mBEEF run on Ru5RhPt2 (space group P3m1), +2.25% strain applied along the [11-20] axis finished: density of states within about 0.2 eV of the Fermi level = 1.005 states/eV per atom
LDA+SOC run on MnPtCu2 (space group P4/mmm), under 2.5 GPa pressure finished: density of states within about 0.2 eV of the Fermi level = 0.520 states/eV per atom, largest spin moment on one atom = 3.654 μB, largest orbital moment on one atom, in size = 0.047 μB